DFT results

AlBN₂ (#115) by PBEsol => lattice constant a 2.793 Å, lattice constant c 8.223 Å, density 3.407 g/cm³, mean distance to the nearest neighbour 1.711 Å
zinc-blende BeSe (F-43m), -2.4% biaxial strain in the (111) plane by CAM-B3LYP => lowest optical phonon at the zone centre (negative if imaginary) 519.5 cm⁻¹
Pb3Sn3SeS5 (Cm), +1.5% biaxial strain in the (100) plane by BLYP => calculated band gap 0.7 eV
PdS₂Cl₆ (#2), at 2 GPa by HSE06+D3 => calculated smallest direct gap 2.942 eV